Q: What does optB88-vdW give for an isolated sheet of ordered MoSeTe$_{0.5}$S$_{0.5}$?
A: The EA is 4.99 eV.